Calculated properties

DFT-r2SCAN run on a-In–Ga–Zn–O with cation ratio In:Ga:Zn = 3:1:1, O atom (bonded to 4 In; 3.08 Å from the defect) at an O vacancy (charge 0; the missing O was bonded to 1 In and 2 Ga; nearest metals Ga at 1.6 Å, In at 1.7 Å, Ga at 2.4 Å, Zn at 2.6 Å and In at 3.4 Å) (remark: such values missed their lab check; a learned potential made the glass) finished: quadrupole coupling C_Q of ¹⁷O = 2.05 MHz, field-gradient asymmetry η = 0.67
ωB97M-V//r2SCAN+rVV10 run on amorphous HfO2 with 6.7 OH per nm², reaction [C4H9S]* + HfI4 → I* + [C4H9S]HfI3 at a full inhibitor layer of butanethiol (bound by BuSH + OH* → C4H9S* + H2O; 3.3 per nm²), less one molecule per cell,, 1.19 nm² cell (remark: not checked against measurements; from a constrained structure, not a true saddle; one patch of a glass that a learned potential made) finished: transition-state energy (relative to the separated reactants) = -1.74 eV, activation barrier (from the adsorbed state) = 0.14 eV
DFT-r2SCAN run on a-In–Ga–Zn–O with cation ratio In:Ga:Zn = 5:1:6, Zn atom (bonded to 5 O; 3.93 Å from the defect) at interstitial H (charge -1; as a hydroxyl; nearest metals Zn at 2.4 Å, Ga at 2.5 Å, Zn at 2.6 Å, In at 2.8 Å and In at 3.0 Å) (remark: such values missed their lab check; a learned potential made the glass; it may ionize in a larger cell; metals trap two of the electrons, and in HSE06 such forms are almost never as stable as charge +1) finished: quadrupole coupling C_Q of ⁶⁷Zn = -14.0 MHz, field-gradient asymmetry η = 0.02
scalar-relativistic r2SCAN run on isolated neutral Cr–Co diatomic system, lowest state found, V(r)/(Z_1Z_2e²/4πε_0r) (remark: not checked against measurements) finished: screening function (0.2 Å apart) = 0.253, screening function (0.25 Å apart) = 0.191, screening function (0.3 Å apart) = 0.147, screening function (0.35 Å apart) = 0.116, screening function (0.4 Å apart) = 0.0942, screening function (0.45 Å apart) = 0.0757
PBE0-D3(BJ)//ωB97X-D3(BJ) run on gas-phase dissociative electron attachment e⁻ + PGMEA → CH3OCH2CH(O)CH3 + CH3CO⁻, parent molecule: 1-methoxy-2-propyl acetate (remark: not checked against measurements) finished: thermochemical threshold energy at 0 K = 3.87 eV
r2SCAN on HSE06 geometries run on rock-salt MgO, substitutional C impurity at the O site (CO), charge +1, spin 3/2, about Oh symmetry, nucleus: Mg with 5 O at 1.98 to 2.10 Å and 1 C at 2.25 Å, 2.25 Å from the atom with the most spin, mean of 6 alike (remark: the isotropic part lacks core polarization) finished: isotropic ²⁵Mg hyperfine coupling a = -0.85 MHz, axial ²⁵Mg hyperfine coupling b (A∥ = a + 2b) = -0.77 MHz
r2SCAN+SOC + Boltzmann transport with a constant mean free path run on naldrettite (Pd2Sb), r2SCAN-relaxed structure, a < c < b (remark: not checked against measurements) finished: transverse orbital magnetoresistance Δρ/ρ (averaged over three axes, with field times mean free path at 100 T nm) = 2.7 %, transverse orbital magnetoresistance Δρ/ρ (averaged over three axes, with field times mean free path at 1000 T nm) = 89 %, longitudinal orbital magnetoresistance Δρ/ρ (averaged over three axes, with field times mean free path at 100 T nm) = 1.0 %, longitudinal orbital magnetoresistance Δρ/ρ (averaged over three axes, with field times mean free path at 1000 T nm) = 19 %
harmonic transition-state theory on r2SCAN+rVV10//rev-vdW-DF2 run on the reaction Mo(HCl)(NH2)* → Mo(NH2)* + HCl* on Mo/N-terminated β-Mo2N(001) (remark: the same calculation in rev-vdW-DF2 missed its lab check on barriers; only an estimate, as no saddle converged; further bonds break past the saddle) finished: log10 of the forward rate constant in s⁻¹ (200 °C) = 8.5, log10 of the forward rate constant in s⁻¹ (300 °C) = 9.4, log10 of the forward rate constant in s⁻¹ (400 °C) = 10.0, log10 of the backward rate constant in s⁻¹ (300 °C, per site at unit coverages) = 9.0
optB86b-vdW run on R-stacked bilayer WS2 sliding from the AbA BcB to the AbA CaC configuration, at 4 GPa vertical pressure, sites listed from the bottom up, capitals for anions (remark: not checked against measurements) finished: lattice constant (fixed at the lone layer's) = 3.168 Å, change in the electrostatic potential step (vacuum above minus below) = 220.4 mV, switchable 2D polarization (half the magnitude of the change in the vertical dipole per area) = 0.976 pC/m, 2D elastic constant C11 of one layer = 151.2 N/m, 2D elastic constant C12 of one layer = 31.5 N/m
ωB97M-V//r2SCAN+rVV10 run on alpha-cristobalite SiO2(101) with 4.9 surface OCH3 sites/nm², (dimethylamino)trimethylsilane adsorbed, in-plane cell area 1.63 nm² (remark: not checked against measurements; a lower, reacted state exists) finished: molecular adsorption energy (negative if bound) = -0.54 eV
r2SCAN+rVV10 run on amorphous Si2N2O (1.7 NH2/nm², 3.4 OH/nm², 3.4 NH/nm²), BCl3 adsorbed, in-plane cell area 1.18 nm² (remark: not checked against measurements; includes a surface proton's move; one patch of a glass that a learned potential made; the slab has a lower form) finished: molecular adsorption energy (negative if bound) = -1.59 eV
DFT (LDA) run on (Mg, Ta)-codoped w-AlN with Mg on 25% and Ta on 12.5% of cation sites, (0001)-oriented film at -1% biaxial strain, single Al30Mg12Ta6N48 special quasirandom structure (remark: not checked against measurements) finished: lattice constant a = 3.169 Å, lattice constant c = 5.054 Å